Calculations on CaP4 (P21/c) with BLYP yield a hole mass (harmonic mean over directions) of 0.569 m_e.

Calculations on the (010) surface of SrSn2Te3 (Immm) (9.6 Å film) with BEEF-vdW (remark: doubtful: it includes the strain energy of another functional's geometry) yield a surface energy of 0.30 J/m2.

With DFT-HSE06, we obtain for Si2SO3 (C2, No. 5) a bulk modulus of 32 GPa.

Calculations on PtSTe (Cm, No. 8) with r2SCAN+D3(BJ) yield an elastic Debye temperature of 220.9 K.

With HISS+SOC, we obtain for the (11-20) surface of Mg2Pb3S3Se2 (R3m) (6.0 Å film) a calculated smallest direct gap of 0.645 eV.

Calculations on the (100) surface of InGa2P3 (C2) (17.7 Å film) with HISS+SOC yield an electron affinity of 3.80 eV.

Calculations on AlBAs2 (P1) with HSEsol yield a calculated widest gap near the Fermi level of 1.224 eV and a calculated gap between filled and empty levels of 1.224 eV.

With rVV10, we obtain for Nb2PdS6 (C2/m, No. 12) a density of states within about 0.4 eV of the Fermi level of 0.174 states/eV per atom.

With DFT-HSE06, we obtain for a neutral S vacancy (site 2 of 3) in Cd5ZnS4Se2 (Pmm2) (24-atom cell) a calculated widest gap near the Fermi level of 1.782 eV and a calculated gap between filled and empty levels of 1.782 eV.

Calculations on a (100) slab of NbTi4N4 (I4/m, No. 87) (10.0 Å film) with r2SCAN+rVV10 yield a work function of 2.92 eV.

Calculations on a (010) slab of Al2InNiIr2Ti3 (Amm2, No. 38) (12.5 Å film) with DFT-HSE06 (remark: doubtful: it includes the strain energy of another functional's geometry) yield a surface energy of 2.93 J/m2.

Calculations on a neutral Mg-on-Ni antisite (site 2 of 2) in Mg5CuNi2O8 (P4/mmm) (32-atom cell) with DFT-r2SCAN (remark: doubtful) yield a density of states within about 0.4 eV of the Fermi level of 0.071 states/eV per atom, a spin polarisation near the Fermi level of 70.11 %, a net spin moment of the cell of 4.093 μB and a largest spin moment on one atom of 1.642 μB.